Calculated properties

MACE-MPA-0 (machine-learned potential) gives InGaAl₂PN₃ (Pm) an energy of mixing ΔE_mix (reference states: InGaAl₂N₄ and InGaAl₂P₄, both in space group Pm) of 186.0 meV/atom.
PBEsol gives InGaAl₂P₃N (Pm) (remark: doubtful: it includes the strain energy of another functional's geometry) an energy of mixing ΔE_mix (reference states: InGaAl₂N₄ and InGaAl₂P₄, both in space group Pm) of 122.0 meV/atom.